formula & symmetry & method & shear elastic modulus [GPa] & E-modulus [GPa] & Poisson ratio (ν) & ρ$_{calc}$ [g cm⁻³] & hydrostatic bulk modulus [GPa] & A$_{U}$ & observed \\
\hline
ordered Mg$_{0.5}$Zn$_{0.5}$Te & P3m1 & r2SCAN+rVV10 & 16.9 & 44.9 & 0.33 & 4.66 & 43.8 & 0.32 & - \\
tetragonal diplatinum silicide & - & r2SCAN & 75.2 & 203 & 0.35 & 15 & 226 & 1.1 & density = 15.196 g/cm³ (α, ZrH2 type, at 34 at.% Si, X-ray density) \\